First-principles data

* gaseous SbI2⁺, cation of: antimony diiodide: ωB97M-V//ωB97X-D3(BJ) ground-state spin multiplicity 1
* amorphous oxide with a metal composition of In:Ga:Zn = 3:1:2, O atom (bonded to 1 In, 1 Ga and 1 Zn; 3.53 Å from the defect) at an O vacancy (charge +2; the missing O was bonded to 2 In and 1 Ga; nearest metals In at 2.2 Å, In at 2.5 Å, Ga at 3.0 Å, Ga at 3.1 Å and In at 3.3 Å): r²SCAN (remark: not checked against measurements; a learned potential made the glass; includes a lasting rearrangement of the glass; without the cell's charged background, about 0.2 eV higher per unit of positive charge; with the core hole its sign may differ) initial-state O 1s binding-energy shift (relative to its element's mean in the defect-free film) -0.14 eV, initial-state O 1s binding-energy shift (relative to the same atom without the defect) 0.06 eV
* amorphous In-Ga-Zn oxide (In:Ga:Zn = 1:1:4), Zn atom (bonded to 4 O; 3.98 Å from the defect) at an O vacancy holding two H (charge 0; as two H on metals; the missing O was bonded to 2 Ga and 1 Zn; nearest metals Zn at 1.9 Å, Ga at 1.9 Å, Ga at 2.1 Å, Ga at 3.0 Å and Ga at 3.1 Å): r²SCAN (remark: such values missed their lab check; a learned potential made the glass; includes a lasting rearrangement of the glass; the sign means little, as η is near 1) quadrupole coupling C_Q of ⁶⁷Zn -11.3 MHz, field-gradient asymmetry η 0.91
* hafnium silicate (HfSiO4) (I4_1/amd, tetragonal), As_O defect: DD-RSH-CAM distance from the As atom to its nearest neighbour, O (charge +5) 1.68 Å, displacement of the As atom from the lattice site (charge +5) 1.43 Å, distance from the As atom to its nearest neighbour, O (charge +3) 1.81 Å, displacement of the As atom from the lattice site (charge +3) 1.18 Å, distance from the As atom to its nearest neighbour, O (charge +1) 1.90 Å, displacement of the As atom from the lattice site (charge +1) 0.81 Å
* EtSH adsorbed on fluorinated bixbyite In2O3(111), with 3.4 bridging F per nm², 0.56 intact molecules per nm²: HSE06-D3//r2SCAN+rVV10 (remark: not checked against measurements) adsorption energy (negative if bound) -1.25 eV
* the Cu vacancy on fcc Cu(311), ideal cut: r²SCAN (remark: not checked against measurements) Vineyard attempt frequency (across [0-11]) 56 THz, magnitude of the saddle's imaginary frequency (across [0-11]) 2.1 THz
* the gas-phase ligand exchange CuI + AlCl3 → CuCl + AlCl2I: collision-limit rate theory on PW6B95-D3(BJ)//ωB97X-D3(BJ) (remark: not checked against measurements; no saddle was found, and the real rate may be far lower; the pair may be trapped as a complex) log10 of an upper bound on the rate constant in cm³ molecule⁻¹ s⁻¹ (100 °C, high-pressure limit) -16.9, log10 of an upper bound on the rate constant in cm³ molecule⁻¹ s⁻¹ (200 °C, high-pressure limit) -15.2, log10 of an upper bound on the rate constant in cm³ molecule⁻¹ s⁻¹ (300 °C, high-pressure limit) -14.1, log10 of an upper bound on the rate constant in cm³ molecule⁻¹ s⁻¹ (400 °C, high-pressure limit) -13.3
* amorphous HfO2 with 6.7 OH per nm², reaction [C5H7O2]* + HfCp2Me2 → Me* + [C5H7O2]Hf(C5H5)2Me* (HfCp2Me2 = bis(cyclopentadienyl)dimethylhafnium) at a full inhibitor layer of acetylacetone (enol) (bound by Hacac + OH* → C5H7O2* + H2O; 3.3 per nm²), less one molecule per cell,, 1.19 nm² cell: r2SCAN+rVV10 (remark: not checked against measurements; a product has no bond to the surface, and might desorb; one patch of a glass that a learned potential made) reaction energy (from the separated reactants to the adsorbed products) 0.08 eV